Simulation summary

SnBeAg2Se4 (I-4), (102) surface, outermost layer Se, subsurface Ag2BeSnSe2, from the bulk band edges / r2SCAN+rVV10 / ionization potential 5.76 eV
Ba7SnB6O18 (R-3), (11-20) surface, outermost layer a half layer of Ba2O2, subsurface Ba, from the bulk band edges / HSE06 / ionization potential 4.56 eV